DFT results

A surface Zn atom (bonded to 4 O; 2.5 Å below the adsorbate-free surface's top heavy atom) beside the adsorbed product of the step O-H* + AlMe3 → O-AlMe2* + CH4 on amorphous InGaZnO₄ with a surface OH density of 6.9 nm⁻² (adsorbed at a surface density of 0.86 × 10¹⁴ per cm²) was studied in r²SCAN+rVV10 (remark: one small patch, and a learned potential made the glass; the surface is metastable, as it has a lower form; the product may have lower forms), where its Zn-O bond length (min) equals 1.88 Å and its maximum Zn–O bond length equals 2.04 Å.